First-principles data

| Formula | Symmetry | Case | Functional | Lowest optical phonon at the zone centre (negative if imaginary) [cm⁻¹] |
|---|---|---|---|---|
| HfAuF6 | R-3 | - | SevenNet-0 (machine-learned potential) | 39.26 |
| CMn6 | P-31m, trigonal | - | HSE06 | 181.2 |
| MgTi3 | Pm-3m, cubic | - | PBEsol | 171.7 |
| Mo5NiPtTi | Pmm2, orthorhombic | - | SevenNet-0 (machine-learned potential) | 84.03 |
| GeNi2Si | Fm-3m, cubic | at 4 GPa | r²SCAN | 137.5 |
| HfInTe2 | R-3m, rhombohedral | - | PET-OMat-S (machine-learned potential) | 12.04 |
| Ag5AsGa | P4/mmm, tetragonal | - | PET-OMat-S (machine-learned potential) | 46.76 |
| AgCuS | Cmcm, orthorhombic | -3% biaxial strain in the (001) plane, other dimensions held | PBEsol | 29.60 |
| Cu2Ir3Zn3 | Immm, orthorhombic | - | SevenNet-l3i5 (machine-learned potential) | 42.73 |
| Mn2AlGaN | P4/mmm | - | PBEsol | -151.1 |
| CdS5SeZn5 | P3m1, trigonal | - | Stillinger-Weber (force field) | 39.69 |
| Pd5Pt3 | I-4m2, tetragonal | - | EAM (force field) | 84.33 |